Simulation summary

Crystal; System; Functional; Remark; Result
Al substituting for Ni at the (111) twin boundary in MnP-type NiSi; one solute atom per 1.14 nm²; DFT-r2SCAN; not checked against measurements; segregation energy at the most stable site, relative to a substitutional site in bulk NiSi (negative = favorable segregation) -1.33 eV
Al substituting for Si at the coincidence interface of Pnma NiSi(010) with Ta-terminated WC-type TaN(0001); substituting on the most open Si site, one solute atom per 1.42 nm², matched at 5:19 surface cells, rotated by 7.4°, TaN strained by 3.5% and -3%; DFT-r2SCAN; "not checked against measurements; an idealized interface, with no sites tried inside the TaN"; solute segregation energy, referenced to a substitutional site in bulk NiSi (negative values favour segregation) -0.16 eV